First-principles data

We ran PBE0-D3(BJ)//ωB97X-D3(BJ) on the dissociative attachment process e + LaOBr → Br + LaO⁻ in the gas phase (remark: not checked against measurements) and found that its thermodynamic energy threshold E_thr at 0 K is 3.41 eV. When the dissociative attachment process e + CrO2(NH2)2 → O⁻ + CrO(NH2)2 in the gas phase is calculated with CCSD(T)//ωB97X-D3(BJ) (remark: not checked against measurements; some of this molecule's thresholds have a large triples correction; a structure keeps a stray imaginary mode), the thermodynamic energy threshold E_thr at 0 K is 3.85 eV. When the dissociative attachment process e + FeO2 → O + FeO⁻ in the gas phase is calculated with B2GP-PLYP-D3(BJ)//ωB97X-D3(BJ) (remark: not checked against measurements; a ground state's spin is unsure), the thermodynamic energy threshold E_thr at 0 K is 2.38 eV. We ran PBE0-D3(BJ)//ωB97X-D3(BJ) on the gas-phase dissociative electron attachment e⁻ + ClOF → ClF⁻ + O (remark: not checked against measurements) and found that its thermodynamic energy threshold E_thr at 0 K is -0.70 eV. When the gas-phase dissociative ionization e⁻ + GeHEt2 → GeHEt + C2H5⁺ + 2 e⁻ is calculated with r2SCAN-D4//ωB97X-D3(BJ) (remark: not checked against measurements), the thermodynamic energy threshold E_thr at 0 K is 10.24 eV. When the gas-phase dipolar dissociation e⁻ + IrF3(NH2) → IrF3⁻ + NH2⁺ + e⁻ is calculated with B2GP-PLYP-D3(BJ)//ωB97X-D3(BJ) (remark: not checked against measurements; a ground state's spin is unsure), the thermodynamic energy threshold E_thr at 0 K is 11.27 eV. We ran PBE0-D3(BJ)//ωB97X-D3(BJ) on the gas-phase dissociative electron attachment e⁻ + FeCpH → FeH⁻ + Cp (remark: not checked against measurements) and found that its thermodynamic energy threshold E_thr at 0 K is 2.86 eV. We ran ωB97M-V//ωB97X-D3(BJ) on the gas-phase dissociative ionization e⁻ + IrMe(CO)4 → Ir(CO)4 + CH3⁺ + 2 e⁻ (remark: not checked against measurements) and found that its thermodynamic energy threshold E_thr at 0 K is 12.11 eV.